Calculated properties

We ran HSE06 on Co3Si2O5(OH)4 (space group P31m) and found that its calculated least direct gap is 4.05 eV.
We ran r²SCAN on ThZnGe2 (space group I4/mmm, #139) and found that its plasma frequency is 2.68 eV, its rms Fermi velocity is 7.02 ×10⁵ m/s, its resistivity times mean free path is 52.5 ×10⁻¹⁶ Ω m², its lowest plasma frequency is 1.46 eV, its highest plasma frequency is 3.11 eV and its resistivity times mean free path along best axis is 40.8 ×10⁻¹⁶ Ω m².
We ran r²SCAN on Na3Np3ZrS8 (space group R-3m, #166) and found that its volume is 25 Å³ per atom.
We ran r2SCAN+rVV10 on CsKSnSe2S (space group C2/m, #12) and found that its quadrupole coupling size (S) is 21.1 MHz and its highest NQR line (S) is 10.9 MHz.